Computed values

| Crystal | Symmetry | Theory | Remark | Mixing enthalpy with respect to R3 InGa5N6 and R3 InAl5N6 [meV atom⁻¹] |
|---|---|---|---|---|
| triclinic Al4GaInN6 | P1 | PBE | doubtful: it includes the strain energy of another functional's geometry | -7.095 |